[r²SCAN] Ca2Rh3PdSb4 (space group #115): interband part of Im ε(ω) at a photon energy of 0.5 eV = 63, interband part of Im ε(ω) at a photon energy of 0.75 eV = 45, interband part of Im ε(ω) at a photon energy of 1 eV = 31, interband part of Im ε(ω) at a photon energy of 1.25 eV = 24, interband part of Im ε(ω) at a photon energy of 1.5 eV = 14, interband part of Im ε(ω) at a photon energy of 2 eV = 8.0
[r²SCAN] CsPb(BF4)3 (space group #8): zz component of the Cs electric-field-gradient tensor in its principal axis system = -4.24 ×10²¹ V/m², η of the EFG at Cs = 0.47, magnitude of the Cs quadrupole coupling constant = 0.351 MHz, highest NQR transition frequency for Cs = 0.074 MHz, zz component of the Pb electric-field-gradient tensor in its principal axis system = 3.97 ×10²¹ V/m², η of the EFG at Pb = 0.72
[r²SCAN] Ba2PtSn2 (space group C2/m): average Bader charge of Ba = 1.21 e, average Bader charge of Pt = -1.40 e, average Bader charge of Sn = -0.50 e
[r²SCAN+rVV10] SiI2Br (space group #12): calculated smallest valence-to-conduction band separation at the same k-point = 3.45 eV, calculated Eg^SOC = 3.12 eV